DFT results

Task: estimate the r2SCAN result for diffusion of the pair of substitutional In and a vacancy on Al sites along the Σ3 (112)[1-10] symmetric tilt grain boundary in L12 Al3Sc (remark: not checked against measurements).
Answer: energy change on moving the defect from bulk Al3Sc to the boundary (negative if energetically favourable) -0.53 eV